First-principles data

Calculations on As on Si's site next to Se on Si's site in diamond cubic Si (Fd-3m) (charge 0, spin 1/2, about C3v symmetry, nucleus: Si with 4 Si at 2.36 Å, 5.81 Å from the atom with the most spin, mean of 6 alike) with DFT-HSE06 (remark: probably depends on the cell's size; the isotropic part lacks core polarization) yield a weakest principal silicon-29 hyperfine coupling of -19.8 MHz, a middle principal silicon-29 HFC value by magnitude of -20.0 MHz and a ²⁹Si A-tensor eigenvalue of greatest magnitude of -21.3 MHz.